First-principles data

At the r²SCAN molecular dynamics level, one impact of a neutral 25 eV Cl atom on restructured bare β-Si3N4(0001) surface (normal incidence, aimed 0.1 Å from the highest Si atom, along a line passing 0.10 Å from Si 0.6 Å below the top and 1.66 Å from N at the top, slab at 0 K, depths measured down from the host's highest atom, negative above it) (remark: one trajectory, not a mean) shows a slab KE at t = 63.7 fs of 4.67 eV, a slab KE at t = 96.8 fs of 6.68 eV, a slab KE at t = 173 fs of 7.43 eV, a slab KE at t = 200.7 fs of 7.91 eV, a slab KE at t = 225.7 fs of 7.89 eV and a slab KE at t = 295.9 fs of 5.95 eV.
According to r²SCAN molecular dynamics, one impact of a neutral 50 eV Ar atom on pristine tungsten (110) surface (at 30° polar incidence onto a 0 K slab, trajectory passing 0.55 Å from W at the top and 0.63 Å from W 2.1 Å lower, depths measured from the host's highest atom, positive downward, negative above) (remark: one trajectory, not a mean) has a slab KE at t = 111.5 fs of 6.49 eV and a slab KE at t = 363.5 fs of 4.80 eV.
According to r²SCAN molecular dynamics, one impact of a neutral 50 eV Ar atom on clean Si0.5Ge0.5(100) with the p(2×2) buckled-dimer reconstruction (incident at 55° from the normal, on a line that passes 0.66 Å from Si 3.0 Å below the top and 1.91 Å from Si 1.8 Å below the top, slab at 0 K, depths below the host's highest atom, negative above it) (remark: one trajectory, not a mean) has a slab KE at t = 0.8 fs of 0.00 eV, a slab KE at t = 5 fs of 0.00 eV, a slab KE at t = 9.2 fs of 0.00 eV, a slab KE at t = 13.4 fs of 0.00 eV, a slab KE at t = 17.6 fs of 0.00 eV and a slab KE at t = 21.8 fs of 0.01 eV.
According to r²SCAN molecular dynamics, one impact of a neutral 25 eV Ar atom on Si(111)-H (one H per top Si atom) with F substituted for H at 7.8 nm⁻² (normal incidence, aimed 0.1 Å from the highest Si atom, on a line passing 0.10 Å from an F 1.6 Å above the top and 0.10 Å from an Si at the top, slab at 0 K, depths below the host's highest atom, negative above it) (remark: one trajectory, not a mean) has a slab KE at t = 1.2 fs of 0.00 eV, a slab KE at t = 7.1 fs of 0.00 eV, a slab KE at t = 13 fs of 0.07 eV, a slab KE at t = 20.5 fs of 4.29 eV, a slab KE at t = 21.9 fs of 6.09 eV and a slab KE at t = 51.2 fs of 17.44 eV.
According to r²SCAN molecular dynamics, one impact of a neutral 25 eV Ar atom on fluorinated monoclinic HfO2(-111), with 18.3 F per nm², after adding 3.1 HF per nm² (incident at 0° to the surface normal, trajectory 1.60 Å and 0.76 Å from two F atoms at 2.5 Å and 3.6 Å below the top respectively, 0 K slab, depth zero at the host's highest atom and increasing inward) (remark: the total energy wasn't well conserved; one trajectory, not a mean) has a slab KE at t = 364.4 fs of 6.24 eV and a slab KE at t = 404.9 fs of 5.95 eV.
At the r²SCAN molecular dynamics level, one impact of a neutral 50 eV Ar atom on pristine copper (100) surface (perpendicular impact on a slab at 0 K, lateral offsets of 0.95 and 1.75 Å from two uppermost Cu atoms, depth positive below the highest host atom and negative above) (remark: one trajectory, not a mean) shows a slab KE at t = 373.1 fs of 8.32 eV and a slab KE at t = 627.8 fs of 7.25 eV.